Simulation summary

Crystal; System; Method; Remark; Minimum Ru–Ru bond length [angstrom]; Maximum Ru–Ru bond length [angstrom]; Ru(surface)-Cl(adsorbate) bond distance [angstrom]
Ru(0001)-p(2×2)-O (θ = 1/4, hcp sites); "surface Ru atom (bonded to 9 Ru, and to Cl of the adsorbate; 1.2 Å below the adsorbate-free surface's top heavy atom; one of 2 alike) beside intact adsorbed MoO2Cl2, coverage 0.99 per nm²"; r2SCAN+rVV10; at best metastable, as a reacted form is lower; 2.58; 2.73; 2.43